{"formula": "monoclinic IGZO", "sg": "P2/m", "case": "defect pair of a substitutional Hf impurity at the In site and interstitial O (Hf_In–O_i), with its cations ordered, in its lowest form at each charge", "xc": "HSE06 hybrid DFT", "remark": "not checked against measurements", "lowest of the three principal elastic dipole components, charge -1, Fermi level pinned to the VBM (positive = lattice dilation) [eV]": -1.3, "middle of the three eigenvalues of the elastic dipole P, charge state q = -1, Fermi level pinned at the VBM, P > 0 for expansion [eV]": 4.8, "largest principal value of the elastic dipole tensor in charge state -1 with the Fermi level at the VBM (positive for lattice expansion) [eV]": 11.5}